DFT results

ωB97M-V//r2SCAN+rVV10 predicts that Br2 adsorbed on amorphous HfO2 with 6.7 OH per nm² (coverage 0.84 per nm², intact) (remark: not checked against measurements; one small patch, and a learned potential made the glass) has an adsorption energy (negative if bound) of -0.58 eV.

RPBE-D3//r2SCAN+rVV10 predicts that tricarbonyl(1,3-cyclohexadiene)ruthenium adsorbed on α-cristobalite SiO2(101) with 4.9 single silanols per nm² (coverage 0.61 per nm², intact) (remark: the same calculation in r2SCAN+rVV10 missed its lab check) has an adsorption energy (negative if bound) of -0.58 eV.

RPBE-D3//r2SCAN+rVV10 predicts that SiH3(NMe2) adsorbed on Si(111), with one H on each top Si atom (adsorbed as the whole molecule, 0.87 per square nanometre) (remark: not checked against measurements) has an adsorption energy (negative if bound) of -0.31 eV.

HSE06-D3//r2SCAN+rVV10 predicts that HfCl4 adsorbed on fluorinated α-Al2O3(1-102) with 8.2 terminal F and 8.2 bridging F per nm² (adsorbed as the whole molecule, 0.82 per square nanometre) (remark: not checked against measurements; partly dissociated, with a bond stretched by over 18%; the surface is metastable, as it has a lower form; at best metastable, as a reacted form is lower in r2SCAN+rVV10; a bond of the surface opens) has an adsorption energy (negative if bound) of -1.86 eV.